First-principles data

Q: What does r²SCAN give for tetragonal AlTaIr2 (P4/mmm, no. 123)?
A: The real part of the dielectric function at 633 nm is 12 and the dielectric loss factor ε″ at 633 nm wavelength is 17.

Q: What does r²SCAN give for orthorhombic Al6Zn2Pt (Immm, no. 71)?
A: The real part of the dielectric function at 633 nm is 9.3 and the dielectric loss factor ε″ at 633 nm wavelength is 11.

Task: estimate the r²SCAN result for Ta2RhAu (Pmmm).
Answer: real part of the dielectric function at 633 nm -6.0 and dielectric loss factor ε″ at 633 nm wavelength 25

Q: What does r²SCAN give for hexagonal Bi2ZnSc6 (P-62m, no. 189)?
A: The real part of the dielectric function at 633 nm is 2.5 and the dielectric loss factor ε″ at 633 nm wavelength is 14.

Task: estimate the r²SCAN result for hexagonal Cu2SrGe (P6_3/mmc, no. 194).
Answer: real part of the dielectric function at 633 nm -4.7 and dielectric loss factor ε″ at 633 nm wavelength 14

Task: estimate the r²SCAN result for tetragonal Zn3Sc2Ca (P4/mmm, no. 123).
Answer: real part of the dielectric function at 633 nm -0.92 and dielectric loss factor ε″ at 633 nm wavelength 12

Task: estimate the r²SCAN result for orthorhombic ZnAu5Cu6 (Immm, no. 71).
Answer: real part of the dielectric function at 633 nm -11 and dielectric loss factor ε″ at 633 nm wavelength 5.7

Task: estimate the r²SCAN result for orthorhombic GaMg2Ba (Cmcm, no. 63).
Answer: real part of the dielectric function at 633 nm -3.2 and dielectric loss factor ε″ at 633 nm wavelength 23

Task: estimate the r²SCAN result for orthorhombic Zn3CuPd (Pnma, no. 62).
Answer: real part of the dielectric function at 633 nm -14 and dielectric loss factor ε″ at 633 nm wavelength 5.7

Task: estimate the r²SCAN result for BaAg4Au8 (I4/mmm).
Answer: real part of the dielectric function at 633 nm -13 and dielectric loss factor ε″ at 633 nm wavelength 12

Q: What does r²SCAN give for Ti2N2F (I4/mmm)?
A: The real part of the dielectric function at 633 nm is 1.9 and the dielectric loss factor ε″ at 633 nm wavelength is 3.3.

Task: estimate the r²SCAN result for rhombohedral Cu3Pd4 (R-3m, no. 166).
Answer: real part of the dielectric function at 633 nm -10 and dielectric loss factor ε″ at 633 nm wavelength 16

Task: estimate the r²SCAN result for tetragonal GaNi7Ca2P3 (I-4m2, no. 119).
Answer: real part of the dielectric function at 633 nm -4.3 and dielectric loss factor ε″ at 633 nm wavelength 15

Q: What does r²SCAN give for Rh8In (I4/mmm)?
A: The real part of the dielectric function at 633 nm is -23 and the dielectric loss factor ε″ at 633 nm wavelength is 29.

Q: What does r²SCAN give for orthorhombic Bi3Rh4Sr2 (Cmce, no. 64)?
A: The real part of the dielectric function at 633 nm is -3.0 and the dielectric loss factor ε″ at 633 nm wavelength is 15.

Q: What does r2SCAN+rVV10 give for monoclinic La4SbAsSe2 (P2/m, no. 10)?
A: The real part of the dielectric function at 633 nm is 7.5 and the dielectric loss factor ε″ at 633 nm wavelength is 3.0.

Q: What does r²SCAN give for tetragonal PtRuZr6 (I4/mmm, no. 139)?
A: The real part of the dielectric function at 633 nm is -7.3 and the dielectric loss factor ε″ at 633 nm wavelength is 27.

Q: What does r²SCAN give for tetragonal MgScGe2 (P4/mmm, no. 123)?
A: The real part of the dielectric function at 633 nm is -11 and the dielectric loss factor ε″ at 633 nm wavelength is 17.

Q: What does r²SCAN give for orthorhombic ordered CaIrGa0.5Al0.5 (Ibam, no. 72)?
A: The real part of the dielectric function at 633 nm is 0.40 and the dielectric loss factor ε″ at 633 nm wavelength is 17.

Q: What does r²SCAN give for monoclinic Ga7Zn3 (C2/m, no. 12)?
A: The real part of the dielectric function at 633 nm is -41 and the dielectric loss factor ε″ at 633 nm wavelength is 23.

Task: estimate the r²SCAN result for orthorhombic FeB2 (iron diboride) (Pmmn, no. 59).
Answer: real part of the dielectric function at 633 nm 8.2 and dielectric loss factor ε″ at 633 nm wavelength 15

Q: What does r²SCAN give for rhombohedral Ga4Au2PdCa (R-3m, no. 166)?
A: The real part of the dielectric function at 633 nm is -13 and the dielectric loss factor ε″ at 633 nm wavelength is 27.

Task: estimate the r²SCAN result for Rh4GeSi3 (Pm).
Answer: real part of the dielectric function at 633 nm 19 and dielectric loss factor ε″ at 633 nm wavelength 12

Q: What does r2SCAN+rVV10 give for tetragonal AlAu2AgTe4 (I-42m, no. 121)?
A: The real part of the dielectric function at 633 nm is 0.98 and the dielectric loss factor ε″ at 633 nm wavelength is 1.2.